Simulation summary

DFT (PBEsol) predicts that TaVS5 (tantalum vanadium sulfide) (No. 6) (10 GPa) (remark: doubtful) has a minimum first-shell distance around S of 2.166 Å. DFT (PBE) predicts that Cd6SSe2Te3 (No. 8) has a minimum first-shell distance around S of 2.594 Å and a largest S–ligand distance in the first coordination shell of 2.654 Å. DFT (PBEsol) gives ZnCd3S4 (zinc cadmium sulfide) (No. 8) a minimum first-shell distance around S of 2.342 Å and a largest S–ligand distance in the first coordination shell of 2.542 Å. PBE+D3(BJ) predicts that ZrPtS4 (zirconium platinum sulfide) (No. 12) has a minimum first-shell distance around S of 2.424 Å and a largest S–ligand distance in the first coordination shell of 2.565 Å. DFT (PBE) gives Ba2LaNbS6 (C2/m) a minimum first-shell distance around S of 2.462 Å and a largest S–ligand distance in the first coordination shell of 2.464 Å. r2SCAN+D3(BJ) predicts that MoReS4 (molybdenum rhenium sulfide) (No. 6) has a minimum first-shell distance around S of 2.362 Å and a largest S–ligand distance in the first coordination shell of 2.449 Å. DFT-LDA gives GeS2Sn (No. 8) (biaxial ε_∥ = -0.75%, (001) plane) (remark: doubtful) a minimum first-shell distance around S of 2.603 Å. PBE+D3(BJ) gives S2Se2SnTi (No. 12) a minimum first-shell distance around S of 2.453 Å and a largest S–ligand distance in the first coordination shell of 2.622 Å.